DFT results

bare wurtzite ZnO(10-10), surface Zn atom (bonded to 3 O, and to N of the adsorbate; 0.1 Å above the adsorbate-free surface's top heavy atom; one of 2 alike) beside the adsorbed product of the step SiH2(NEt2)2 → SiH2(NEt2)* + NEt2*, coverage 0.75 per nm² | r2SCAN ΔSCF on r2SCAN+rVV10 geometries (remark: its lab check passed, but had no case like this; its calibration, in a metal, may not carry over; the product may have lower forms) | Zn 2p3/2 core-level binding energy (CLBE, from the surface's pre-adsorption vacuum level, aligned to one measured peak): 1026.09 eV
hydroxylated (-111)-oriented monoclinic HfO2 surface with 2.3 × 10¹⁴ terminal and 2.3 × 10¹⁴ bridging OH per cm², band of the O-H stretch of OH bonded to Hf (one mode per cell) at the reacting site before the step O-H* + O-MoO2Cl* → (O)2MoO2* + HCl (earlier: MoO2Cl2 binds at O-H and loses Cl as HCl), slab model with a cell area of 1.3 nm² | GGA-PBEsol (remark: not checked against measurements; other bonds also changed, which the equation doesn't show) | out-of-plane IR intensity per cell: 8.8 km/mol
α-quartz SiO2 in P3221, F on O's site next to a vacancy of O, net spin 1 μB at charge +2 and 0 μB at charge +1, in a metastable form at charge +1 | HISS (remark: one charge is never the lowest (negative U); the pair isn't bound at some charges; such barriers missed their lab check, and real ones can be far lower) | Marcus barrier for conduction-band electron capture by the +2 charge state: 2.03 eV | classical thermal barrier for hole capture from the 1D configuration-coordinate model, starting charge state +1: 0.54 eV | Marcus hole-capture barrier, q = +1: 0.24 eV
amorphous phase of In-Ga-Zn-O with 1:1:4 cation stoichiometry, O atom (bonded to 1 Ga and 2 Zn; 1.90 Å from the defect) at interstitial H (charge -1; as a hydroxyl; nearest metals Ga at 2.5 Å, Zn at 2.6 Å, Zn at 2.6 Å, Zn at 2.9 Å and Ga at 2.9 Å) | r²SCAN (remark: not checked against measurements; a learned potential made the glass; it may ionize in a larger cell; metals trap two of the electrons, and in HSE06 such forms are almost never as stable as charge +1; without the cell's charged background, about 0.2 eV higher per unit of positive charge; with the core hole its sign may differ) | O 1s binding energy shift without final-state effects, relative to the O average in the defect-free film: -0.26 eV | O 1s BE shift (initial state only, same atom, defective minus pristine): 0.22 eV
amorphous-phase ZrF4, reaction Zr* + 4 F* + 4 CH3OH(g) → Zr vacancy + Zr(OCH3)4(g) + 4 HF(g) at a top Zr atom (originally bonded to 6 F), in-plane supercell area: 1.39 nm2 | r2SCAN+rVV10 (remark: this method missed its lab check on which materials etch; one site of one small amorphous model) | ΔE_overall per atom removed: 4.91 eV
ZrSiO4 in I41/amd, Mo on Si's site | HSE | ZPL of the conduction-band-to-defect transition (initial charge state +2): 3.59 eV | dFC (electron capture, initial charge state +2): 1.19 eV | ⟨ħω⟩ (e⁻ capture, initial q = +2): 99 meV | lower bound on the Huang–Rhys factor S for electron capture in charge state +2: 12.0 | classical ΔEb for nonradiative electron capture at charge +2: 1.21 eV | emission peak energy for radiative electron capture in charge state +2: 2.40 eV
O vacancy near the a-Al2O3/ZnO(11-20) interface, within ZnO, 0.5 Å from interface no. 1 | r²SCAN (remark: one site in one model; shallow levels aren't counted) | energetically favoured charge state with EF at the top of the ZnO valence band: 2 e | stable charge q at the ZnO conduction-band edge Fermi level position: 0.00 e
adsorbate layer of AlCl on NiAl(100) with Al termination, periodic surface cell of 1.0 square nanometres | rev-vdW-DF2 (remark: not checked against measurements; at best metastable in rev-vdW-DF2; a forced packing, past saturation) | average adsorption energy per adsorbate at a coverage of 12.1 nm⁻² (negative if bound): -1.52 eV
W(110)-(2×1) with 0.5 ML of O in threefold hollow sites, surface W atom (bonded to O and 10 W, and to Cl of the adsorbate; 1.2 Å below the adsorbate-free surface's top heavy atom; one of 2 alike) beside reacted SiMe3Cl (split into C3H9Si (on O) and Cl (on W)), surface coverage 0.88 nm⁻² | RPBE ΔSCF on r2SCAN+rVV10 geometries (remark: its lab check passed, but had no case like this; other products may be lower) | W 4f7/2 BE (vs. EF, one-point calibration to experiment): 31.54 eV | tungsten 4f7/2 core-electron binding energy shift (ΔCEBE) from the same level in the substrate: 0.15 eV
silicon (111) surface, fully hydrogen-terminated with one H per top Si atom, after adsorbing 5.2 HF per nm², in-plane supercell area: 1.15 nm2 | r2SCAN+rVV10 (remark: a rebuilt layer, which a real surface needn't reach; this method missed its lab check on level shifts) | VBM of the upper half of the slab vs. vacuum: -5.90 eV | LUMO level of the upper half of the slab relative to vacuum: -4.43 eV
amorphous phase of In-Ga-Zn-O with 1:3:2 cation stoichiometry, O atom (bonded to 2 In and 1 Ga; 3.89 Å from the defect) at interstitial H (charge +1; as a hydroxyl; nearest metals Zn at 2.3 Å, In at 2.6 Å, Ga at 2.8 Å, Zn at 2.9 Å and Ga at 2.9 Å) | HSE06 on r2SCAN geometries (remark: such values missed their lab check; a learned potential made the glass; includes a lasting rearrangement of the glass) | ¹⁷O quadrupolar coupling constant C_Q: 5.89 MHz
2H-WS2 in P63/mmc, point defect Ti_W, total magnetic moment 0 μB for q = 0 and 1 μB for q = -1 | r²SCAN (remark: such barriers missed their lab check, and real ones can be far lower) | classical thermal barrier for hole capture from the 1D configuration-coordinate model, starting charge state -1: 0.41 eV | Marcus hole-capture barrier, q = -1: 0.34 eV